Calculations on an atomically thin sheet of trigonal HfZrSnSe$_{6}$ in P312 (number of layers: 3) with PBE+D3(BJ) yield a cleavage energy E$_{cl}$ of 0.41 J/m^2. Calculations on the (010) facet of monoclinic Al$_{5}$InP$_{6}$ in Cm (17.6 Å slab) with PBE yield a CBM depth below vacuum of 4.48 eV. Calculations on neutral O in an interstitial position (O$_{\mathrm{i}}$) in hexagonal Re$_{2}$C in P6$_{3}$/mmc (24-site supercell, μ_C at the C-rich limit) with r2SCAN (remark: doubtful) yield a defect formation energy of 3.08 eV. With r2SCAN, we obtain for a thin (100)-oriented layer of NbMnGe$_{4}$ (~8 Å thick ({001} of the parent tetragonal lattice), outermost Ge replaced by Si) a DOS within ~0.2 eV of E$_{F}$ of 0.437 states/eV per atom, a spin polarization near E$_{F}$ of 4.20 % and a largest local magnetic moment (spin contribution) of 2.611 Bohr magnetons. With PBE, we obtain for Al substituting for Mg in MgZrN2 in R-3m (1 in 7) a substitution energy of 0.49 eV. Calculations on a neutral Se-on-Ta antisite in TaMoS2Se2 in P-6m2 (24-atom cell) with LAK (remark: doubtful) yield a DOS within ~0.4 eV of E$_{F}$ of 0.196 states/eV per atom. Calculations on the (110) surface of KNaSe in F-43m (10.3 Å film) with r2SCAN yield a γ$_{surf}$ of 0.23 J/m^2. Calculations on I substituting for Se (site 2 of 2) in PtPdSe4 in P21/c (1 in 16) with mBJ yield a net magnetic moment of the simulation cell (spin only) of 1 Bohr magnetons and a largest local magnetic moment (spin contribution) of 0.419 Bohr magnetons.